{"compound": "Ca2MgAs2", "space_group": "Cmc21, No. 36", "method": "r2SCAN+rVV10 and r2SCAN", "mean longitudinal polar phonon [meV]": 30}